* freestanding (111)-oriented monoclinic HfO2 (P21/c) thin film with a thickness of 5 cation layers, with 3 H2O taken up on each face per 49 Å² cell: r2SCAN on r2SCAN+rVV10 geometries (remark: not checked against measurements; sensitive to the arrangement of H) absolute value of the vacuum-level discontinuity across the film 0.00 eV
* freestanding (111)-oriented monoclinic Hf0.5Zr0.5O2 (P21/c) thin film with a thickness of 5 cation layers, Hf and Zr in alternate planes, with 4 × (O replaced by NH) on each face per 49 Å² cell: r2SCAN on r2SCAN+rVV10 geometries (remark: not checked against measurements; sensitive to the arrangement of H) absolute value of the vacuum-level discontinuity across the film 0.03 eV